DFT results

| formula | symmetry | method | ΔE$_{mix}$ vs. C2/m Si and C2/m C [meV/atom] |
|---|---|---|---|
| SiC$_{3}$ | Cm, monoclinic | r2SCAN | 458.2 |